PBEsol predicts that NaScTiSnO6 (space group R3, #146) has an energy of mixing from NaScTi2O6 and NaScSn2O6 in the R3 structure of -1.572 meV/atom.
PBEsol predicts that Na2Sc2Ti3SnO12 (space group R3, #146) has an energy of mixing from NaScTi2O6 and NaScSn2O6 in the R3 structure of 18.24 meV/atom.